DFT results

Task: estimate the PBEsol ΔSCF on r²SCAN+rVV10 geometries result for a surface Ga atom (bonded to 3 N, and to Cl of the adsorbate; 0.1 Å below the adsorbate-free surface's top heavy atom) beside reacted SiH2Cl2 (split into ClH2Si (on Ga and N) and Cl (on Ga)) on bare (10-10) face of GaN (1.01 nm⁻² coverage) (remark: its lab check passed, but had no case like this; its calibration, in a metal, may not carry over; other products may be lower).
Answer: E<sub>B</sub>(Ga 2p3/2) (adsorbate-free surface E<sub>vac</sub> = 0, calibrated to one experimental line) 1121.91 eV

Q: What does PBEsol ΔSCF on r²SCAN+rVV10 geometries give for a Ga atom (bonded to 3 C, and to O of the surface) of intact adsorbed GaEt3 on O-terminated TiN(111) (1 ML of O on the sites of the next N layer, with H on one third of the O atoms) (1.08 nm⁻² coverage) (remark: its lab check passed, but had no case like this; an idealized termination; its calibration, in a metal, may not carry over; the hole is probably overscreened in this small cell)?
A: The binding energy E<sub>b</sub> of the gallium 2p3/2 level with respect to the Fermi energy after calibration to one experimental line is 1116.48 eV.

Task: estimate the r²SCAN ΔSCF on r²SCAN+rVV10 geometries result for a surface Ga atom (bonded to 4 O, and to N of the adsorbate; 2.0 Å below the adsorbate-free surface's top heavy atom) beside intact adsorbed Sn(NMe2)4 on clean a-InGaZnO<sub>4</sub> slab (0.86 nm⁻² coverage) (remark: its lab check passed, but had no case like this; one small patch, and a learned potential made the glass; its calibration, in a metal, may not carry over).
Answer: E<sub>B</sub>(Ga 2p3/2) (adsorbate-free surface E<sub>vac</sub> = 0, calibrated to one experimental line) 1123.16 eV

Q: What does r²SCAN ΔSCF on r²SCAN+rVV10 geometries give for a Ga atom (in CH3Ga; bonded to C, and to 3 Co of the surface) of reacted GaMe3 (split into CH3Ga (on Co) and 2 × CH3 (on Co)) on bare Co(0001) slab (1.19 nm⁻² coverage) (remark: its lab check passed, but had no case like this; its calibration, in a metal, may not carry over; other products may be lower)?
A: The binding energy E<sub>b</sub> of the gallium 2p3/2 level with respect to the Fermi energy after calibration to one experimental line is 1116.37 eV.

Task: estimate the r²SCAN ΔSCF on r²SCAN+rVV10 geometries result for a Ga atom (in C4H10Ga; bonded to 2 C, and to 3 Ru of the surface) of reacted GaEt3 (split into C4H10Ga (on Ru) and C2H5 (on Ru)) on (2×2)-O/Ru(0001) (0.25 ML, hcp hollow) (0.99 nm⁻² coverage) (remark: its lab check passed, but had no case like this; its calibration, in a metal, may not carry over; other products may be lower).
Answer: binding energy E<sub>b</sub> of the gallium 2p3/2 level with respect to the Fermi energy after calibration to one experimental line 1115.92 eV

Q: What does PBEsol ΔSCF on r²SCAN+rVV10 geometries give for a Ga atom (in C2H6Ga; bonded to 2 C, and to P of the surface) of reacted GaMe3 (split into C2H6Ga (on P) and CH3 (on In)) on bare InP(110) (coverage 0.68 per nm²) (remark: its lab check passed, but had no case like this; its calibration, in a metal, may not carry over; other products may be lower)?
A: The E<sub>B</sub>(Ga 2p3/2) (adsorbate-free surface E<sub>vac</sub> = 0, calibrated to one experimental line) is 1122.22 eV.

Q: What does r²SCAN ΔSCF on r²SCAN+rVV10 geometries give for a Ga atom (bonded to 3 C, and to 2 Ni of the surface) of intact adsorbed GaEt3 on clean NiSi(010) slab (Miller indices referred to the Pnma cell with b shortest) (0.89 nm⁻² coverage) (remark: its lab check passed, but had no case like this; the thin slab distorts; the surface is metastable, as it has a lower form; partly dissociated, with a bond stretched by over 18%; its calibration, in a metal, may not carry over; at best metastable, as a reacted form is lower)?
A: The binding energy E<sub>b</sub> of the gallium 2p3/2 level with respect to the Fermi energy after calibration to one experimental line is 1116.18 eV.

Task: estimate the PBEsol ΔSCF on r²SCAN+rVV10 geometries result for a Ga atom (bonded to 2 C and Cl) of gaseous chlorodimethylgallium (GaMe2Cl) (free molecule) (remark: its lab check passed, but lacked some of these elements; its calibration, in a metal, may not carry over).
Answer: vacuum-referenced Ga 2p3/2 core-level binding energy calibrated against one experimental peak 1124.08 eV

Q: What does HSE06 ΔSCF on r²SCAN+rVV10 geometries give for a surface Ga atom (bonded to 3 As, and to Cl of the adsorbate; 0.3 Å below the adsorbate-free surface's top heavy atom) beside the adsorbed product of the step MoO2Cl2 → MoO2Cl* + Cl* on bare (110) face of GaAs (0.74 nm⁻² coverage) (remark: its lab check passed, but had no case like this; its calibration, in a metal, may not carry over; the product may have lower forms)?
A: The E<sub>B</sub>(Ga 2p3/2) (adsorbate-free surface E<sub>vac</sub> = 0, calibrated to one experimental line) is 1122.11 eV.

Q: What does PBEsol ΔSCF on r²SCAN+rVV10 geometries give for a Ga atom (in C4H10Ga; bonded to 2 C, and to 4 W of the surface) of reacted GaEt3 (split into C4H10Ga (on W) and C2H5 (on W)) on bare W(110) slab (0.88 nm⁻² coverage) (remark: its lab check passed, but had no case like this; its calibration, in a metal, may not carry over; other products may be lower)?
A: The binding energy E<sub>b</sub> of the gallium 2p3/2 level with respect to the Fermi energy after calibration to one experimental line is 1116.06 eV.

Q: What does PBEsol ΔSCF on r²SCAN+rVV10 geometries give for a Ga atom (in GaHO; bonded to O, and to 4 O of the surface) of the adsorbed product of the step (O)2GaEt* + H2O → (O)2Ga(OH)* + C2H6 (earlier: GaEt3 binds at O-H and loses Et as C2H6, then the grafted group loses Et as C2H6 to another O-H) on OH-covered β-Ga<sub>2</sub>O<sub>3</sub>(010) (terminal hydroxyl density 5.8 nm⁻², bridging hydroxyl density 5.8 nm⁻²) (0.73 nm⁻² coverage) (remark: its lab check passed, but had no case like this; its calibration, in a metal, may not carry over; the product may have lower forms)?
A: The E<sub>B</sub>(Ga 2p3/2) (adsorbate-free surface E<sub>vac</sub> = 0, calibrated to one experimental line) is 1122.20 eV.

Task: estimate the HSE06 ΔSCF on r²SCAN+rVV10 geometries result for a Ga atom (bonded to Si of the surface) of reacted GaCl3 (split into Ga (on Si) and 3 × Cl (on Si)) on bare Si(100) in the p(2×2) buckled-dimer reconstruction (0.85 nm⁻² coverage) (remark: its lab check passed, but had no case like this; its calibration, in a metal, may not carry over; other products may be lower).
Answer: E<sub>B</sub>(Ga 2p3/2) (adsorbate-free surface E<sub>vac</sub> = 0, calibrated to one experimental line) 1122.91 eV

Task: estimate the PBEsol ΔSCF on r²SCAN+rVV10 geometries result for a Ga atom (bonded to 3 C, and to O of the surface) of intact adsorbed GaMe3 on 0.5 ML O(3-fold hollow)/Mo(110)-(2×1) (0.89 nm⁻² coverage) (remark: its lab check passed, but had no case like this; its calibration, in a metal, may not carry over; at best metastable, as a reacted form is lower).
Answer: binding energy E<sub>b</sub> of the gallium 2p3/2 level with respect to the Fermi energy after calibration to one experimental line 1116.46 eV

Task: estimate the HSE06 ΔSCF on r²SCAN+rVV10 geometries result for a Ga atom (in C2H5Ga; bonded to C, and to 2 O of the surface) of the adsorbed product of the step O-H* + O-GaEt2* → (O)2GaEt* + C2H6 (earlier: GaEt3 binds at O-H and loses Et as C2H6) on amorphous SiO2 with 4.1 OH per nm² (coverage 0.69 per nm²) (remark: its lab check passed, but had no case like this; one small patch, and a learned potential made the glass; the surface is metastable, as it has a lower form; its calibration, in a metal, may not carry over; the product may have lower forms).
Answer: E<sub>B</sub>(Ga 2p3/2) (adsorbate-free surface E<sub>vac</sub> = 0, calibrated to one experimental line) 1124.40 eV

Task: estimate the r²SCAN ΔSCF on r²SCAN+rVV10 geometries result for a Ga atom (in C4H10Ga; bonded to 2 C, and to 2 Ni and Al of the surface) of reacted GaEt3 (split into C4H10Ga (on Al and Ni) and C2H5 (on Al and Ni)) on bare NiAl(110) (coverage 1.08 per nm²) (remark: its lab check passed, but had no case like this; its calibration, in a metal, may not carry over; other products may be lower).
Answer: binding energy E<sub>b</sub> of the gallium 2p3/2 level with respect to the Fermi energy after calibration to one experimental line 1116.04 eV

Q: What does r²SCAN ΔSCF on r²SCAN+rVV10 geometries give for a Ga atom (bonded to 3 C, and to N of the surface) of intact adsorbed GaEt3 on β-Si<sub>3</sub>N<sub>4</sub>(0001) termination carrying 6.0 NH<sub>2</sub> + 6.0 NH per nm² (0.67 nm⁻² coverage) (remark: its lab check passed, but had no case like this; its calibration, in a metal, may not carry over)?
A: The E<sub>B</sub>(Ga 2p3/2) (adsorbate-free surface E<sub>vac</sub> = 0, calibrated to one experimental line) is 1119.83 eV.

Task: estimate the PBEsol ΔSCF on r²SCAN+rVV10 geometries result for a Ga atom (bonded to 3 C, and to O of the surface) of intact adsorbed GaMe3 on a-Al<sub>2</sub>O<sub>3</sub> functionalized with OH at 7.2 groups/nm² (0.90 nm⁻² coverage) (remark: its lab check passed, but had no case like this; one small patch, and a learned potential made the glass; the surface is metastable, as it has a lower form; its calibration, in a metal, may not carry over; a bond of the surface opens).
Answer: E<sub>B</sub>(Ga 2p3/2) (adsorbate-free surface E<sub>vac</sub> = 0, calibrated to one experimental line) 1120.83 eV